DFT results

formula & space group & method & remark & enthalpy of formation [eV per atom] \\
\hline
Rb2PdF6 & Fm-3m & BEEF-vdW & doubtful: it includes the strain energy of another functional's geometry & -2.21 \\